Calculated properties

Within GGA-PBE, SnCSi2O8 (#5) is found to have a shortest distance from Sn to its first shell of neighbours of 1.961 Å and a longest distance from Sn to its first shell of neighbours of 1.994 Å.
ReSnSe2Te2 (#6) was studied in r2SCAN+rVV10, where its shortest distance from Sn to its first shell of neighbours equals 2.765 Å and its longest distance from Sn to its first shell of neighbours equals 3.046 Å.